Calculated properties

formula, symmetry, case, functional, remark, p contribution to the site's PAW-sphere spin magnetisation [electrons]
zircon-type HfSiO4, -, "B(Si)-B(Si) complex, charge -1, spin 1/2, about C1 symmetry, nucleus: O with 1 B at 1.50 Å and 2 Hf at 2.08 to 2.22 Å, 2.86 Å from the atom with the most spin", HSE06, this charge is never the stable one, 0.024
m-HfO2, -, "Lu(Hf)-Sc(Hf) complex, charge -1, spin 1/2, about C1 symmetry, nucleus: O with 2 Hf at 2.03 to 2.12 Å and 1 Sc at 2.06 Å, 2.73 Å from the atom with the most spin", HSE06, this charge is never the stable one, 0.050
α-Al2O3, R-3c, "Co(i) defect, charge +1, spin 1, about S6 symmetry, nucleus: O with 4 Al at 1.88 to 2.03 Å and 1 Co at 2.05 Å, 2.05 Å from the atom with the most spin, mean of 6 alike", HSE06, -, 0.023
aluminum nitride (AlN), -, "Ca(Al)-H(i) complex, charge -1, spin 1/2, about Cs symmetry, nucleus: N with 4 Al at 1.88 to 1.92 Å, 2.16 Å from the atom with the most spin", HSE06, this charge is never the stable one, 0.033
cubic Y2O3, Ia-3, "F(O)-Zr(Y) complex, charge +1, spin 1/2, on the Y site with 6 O at a mean 2.28 Å, about C1 symmetry, nucleus: O with 1 Zr at 2.06 Å and 3 Y at 2.27 to 2.33 Å, 2.06 Å from the atom with the most spin", HSE06, -, 0.020
quartz (SiO2), P3221, "S(O)-Sn(Si) complex, charge +1, spin 1/2, about C1 symmetry, nucleus: O with 2 Si at 1.62 to 1.63 Å, 3.02 Å from the atom with the most spin", HSE06, -, 0.025
ordered Hf0.5Zr0.5O2, Pc, "Cr(Hf) defect, polar orthorhombic phase, Hf and Zr in alternate (001) planes, charge 0, spin 1, about C1 symmetry, nucleus: O with 1 Cr at 1.87 Å and 2 Zr at 2.08 to 2.21 Å, 1.87 Å from the atom with the most spin", HSE06, -, -0.023
zinc oxide (ZnO), -, "Ag(Zn)-N(O) complex, charge -1, spin 1/2, about C3v symmetry, nucleus: N with 3 Zn at 1.92 Å and 1 Ag at 2.14 Å, part of the defect and with the most spin", HSE06, -, 0.382
monoclinic Ga2O3, -, "Cl(O)-Zn(Ga) complex, charge +1, spin 1/2, on the Ga site with 4 O at a mean 1.84 Å and the O site with 3 Ga at a mean 1.91 Å, about C1 symmetry, nucleus: O with 2 Ga at 1.90 to 2.01 Å and 1 Zn at 1.93 Å, with the most spin", HSE06, -, 0.536
h-BN, P63/mmc, "C(B)-Mg(B) complex, at the measured lattice, charge -1, spin 1/2, about C1 symmetry, nucleus: N with 1 C at 1.43 Å and 2 B at 1.44 to 1.51 Å, 1.43 Å from the atom with the most spin", HSE06, this charge is never the stable one, -0.014
rutile GeO2, P42/mnm, "Si on Ge's site next to a vacancy of O, charge +1, spin 1/2, about C2v symmetry, nucleus: O with 3 Ge at 1.88 to 1.90 Å, 1.88 Å from the atom with the most spin, mean of 2 alike", HSE06, this charge is never the stable one, 0.018
monoclinic ZrO2, P21/c, "Al(Zr)-N(O) complex, charge +1, spin 1/2, on the O site with 3 Zr at a mean 2.09 Å, about C1 symmetry, nucleus: N with 1 O at 1.39 Å, 1 Al at 1.93 Å and 1 Zr at 2.24 Å, part of the defect and with the most spin", HSE06, this charge is never the stable one, 0.535